compound & system & functional & remark & shortest Ti–Ti bond length [Å] & longest Ti–Ti bond length [Å] & substrate–adsorbate bond distance d(Ti–C) [Å] & substrate–adsorbate bond distance d(Ti–O) [Å] \\
\hline
uncovered (0001) face of titanium & surface Ti atom (bonded to 9 Ti, and to C and O of the adsorbate; level with the adsorbate-free surface's top heavy atom; one of 3 alike) beside the adsorbed product of the step CoCp(CO)2 → Co(C5H5)(CO)* + CO*, coverage 0.84 per nm² & r2SCAN+rVV10 & the product may have lower forms & 2.75 & 3.22 & 2.09 & 2.13 \\